At the GGA-PBE level, Mn3Co6Ga2Ge (space group P-3m1) (-4.5% uniaxial strain along [11-20]) (remark: doubtful) shows a density of states within about 0.4 eV of the Fermi energy of 0.552 states/eV per atom, a spin polarization around the Fermi energy of 58.27 % and a strain energy Es of 18.65 meV/atom.